First-principles data

hydrogen abstraction from H2O* by hfac* yielding OH* and Hhfac* on the (211) face of iridium, Hhfac: hexafluoroacetylacetone (enol), hfac: hexafluoroacetylacetonate by rev-vdW-DF2 -> r(O···H) of the scissile bond in the transition structure 1.20 Å, O···H distance in the TS geometry (bond making) 1.25 Å, abs(ν_imag) at the TS, rigid slab 742 cm^-1, transition-state net Bader charge of the adsorbate -1.13 e, ΔZPE‡ (forward) -0.10 eV